compound  space group  system  method  remark  result  expt.
Ni2MoSi2  P4/mbm  -  GGA-PBEsol  -  bulk modulus 231 GPa  -
SnTi4MgC2  P-6m2  -  optB88-vdW  -  average DOS within approximately ±0.4 eV of the Fermi level 0.610 states/eV per atom  -
zircon-type VLuO4  -  Y_Lu defect, 1/6 substitution  r²SCAN  -  lattice constant a 7.035 angstrom; length of lattice vector c 6.226 angstrom; mean dopant–neighbour distance over the 8 closest atoms 2.353 angstrom; atomic volume change ΔΩ/Ω0 0.726 %  -
MgLa2CoO6  R-3  -  r²SCAN  -  maximum spin magnetic moment on a single atom 0.855 Bohr magnetons  -
RuCo2Al  Fm-3m  -  GGA-PBEsol  -  average DOS within approximately ±0.2 eV of the Fermi level 0.784 states/eV per atom; average electron speed at the Fermi level 3.000 10⁵ m/s; degree of spin polarisation around EF -24.01 %; shear modulus (VRH average) 86.00 GPa; polycrystalline Young's modulus (Hill) 227.9 GPa; elastic stiffness constant C11 270.5 GPa  -
SnAu3Ag2  C2  -  PET-OMat-S (machine-learned potential)  -  bulk modulus 102 GPa  -
Fe3VTa2  R-3m  neutral vanadium antisite on the iron site, calculated in a cell of 24 atoms  PBEsol+DMFT  -  maximum long-time d-shell magnetic moment in the paramagnetic phase 0.633 Bohr magnetons; largest instantaneous d-electron local moment 1.901 Bohr magnetons  -
TaLaN2O  Fmmm  -  MS1  -  calculated band gap 0.88 eV  TaLaN2O (perovskite): optical gap = 2.0 eV (powder, from absorption onset wavelength, diffuse reflectance)
Tl2CdSe2  Pbam  -  GGA-PBEsol  -  formation energy per atom -0.25 eV per atom  -
AlFe4W  F-43m  Zn_Al defect, 1/4 substitution  PBEsol+DMFT  -  maximum long-time d-shell magnetic moment in the paramagnetic phase 0.897 Bohr magnetons; largest instantaneous d-electron local moment 1.986 Bohr magnetons  -
Al6PtSr  P4/mmm  Ag_Pt defect, 1/4 substitution  SG4  -  average DOS within approximately ±0.4 eV of the Fermi level 0.286 states/eV per atom  -
MnCo2Al  Fm-3m  -  HISS  -  average DOS within approximately ±0.4 eV of the Fermi level 0.571 states/eV per atom; degree of spin polarisation around EF -58.57 %; maximum spin magnetic moment on a single atom 3.672 Bohr magnetons  -
Zn6Cu2Mn  C2/m  (010) surface, 7.6 Å slab  vdW-DF-cx  not the ground state  work function φ 4.03 eV  -
Cu6Al  R-3m  (11-20) surface, 6.5 Å film  HISS  -  work function φ 4.25 eV  -
Y3NbRu4  P4/mmm  -  PET-OMat-S (machine-learned potential)  -  mean atomic volume 18.8 A^3/atom  -
In2NiY6  P-62m  -  GGA-PBEsol  -  average DOS within approximately ±0.4 eV of the Fermi level 1.288 states/eV per atom  -